First-principles data

Within r2SCAN+U, the BaCaCrF<sub>7</sub> (111) surface [P2/c, no. 13] (outermost layer 4 F, subsurface 3 F, from the bulk band edges) is found to have an ionization potential (IP) of 7.0 eV.
Within r2SCAN+rVV10, the CdZn<sub>3</sub>Se<sub>4</sub> (001) surface [Amm2, no. 38] (outermost layer half a layer of Zn, subsurface Se, from the bulk band edges) is found to have an ionization potential (IP) of 5.6 eV.